DFT results

Zn5Zr4Ca (No. 123), (101) surface, 13.2 Å thin film by GAM → density of electronic states g(E) within roughly 0.2 eV on either side of the Fermi level 0.900 states/eV per atom
AlGa2Pt4Sr (No. 166), Ca at the Sr position (Ca_Sr), 1 out of 4 by mBEEF (remark: doubtful: it includes the strain energy of another functional's geometry) → substitution energy E_sub 0.0 eV